Crystal; Symmetry; Case; Theory; Remark; Result
W₃NbS₅Se₃; P3m1; -; DFT-r2SCAN; -; density of states within about 0.4 eV of the Fermi energy 0.224 states/eV per atom
Au10InBi; C2; -; DFT-r2SCAN; -; density of states within about 0.4 eV of the Fermi energy 0.281 states/eV per atom
La₃FeAl₂O₉; P4/mmm; +2% [001] uniaxial strain; DFT-PBEsol; -; "density of states within about 0.4 eV of the Fermi energy 0.176 states/eV per atom; spin polarisation near the Fermi level -50.70 %; maximum site-projected spin moment 2.221 Bohr magnetons; strain energy 3.653 meV atom⁻¹; uniaxial stress σ (positive in tension) 5.470 GPa"
Mg₃Ag₁₃; P4mm; under biaxial strain of -3% in the (001) plane; DFT-PBEsol; doubtful; "density of states within about 0.4 eV of the Fermi energy 0.250 states/eV per atom; strain energy 11.37 meV atom⁻¹"
BaPb₃; R3̄m; -; optB88-vdW; -; density of states within about 0.4 eV of the Fermi energy 0.523 states/eV per atom
Ti₄CN₃; Pmmm; P = 3 GPa; DFT-PBE; -; density of states within about 0.4 eV of the Fermi energy 0.354 states/eV per atom
NiFe₂; C2/m; -; DFT-PBEsol; -; "density of states within about 0.4 eV of the Fermi energy 1.347 states/eV per atom; maximum site-projected spin moment 1.601 Bohr magnetons"
Ga₃Al₃N₄As₂; Pmm2; +1% [010] uniaxial strain; MS2; -; density of states within about 0.4 eV of the Fermi energy 0.095 states/eV per atom
Co3Ni5Si3Ge; Pm; +3.38% shear strain between [001] and [100]; DFT-PBE; -; density of states within about 0.4 eV of the Fermi energy 0.630 states/eV per atom
Hf2VN3; Immm; spins alternating (001) planes; DFT-PBEsol; -; "density of states within about 0.4 eV of the Fermi energy 0.489 states/eV per atom; maximum site-projected spin moment 0.779 Bohr magnetons; energy relative to the ferromagnetically initialized configuration 25.14 meV per V atom"
Zr₃NbO₈; Amm2; -; DFT-PBE; doubtful; density of states within about 0.4 eV of the Fermi energy 0.302 states/eV per atom
CsRbW4S12; F-43m; -; DFT (LDA); -; density of states within about 0.4 eV of the Fermi energy 0.490 states/eV per atom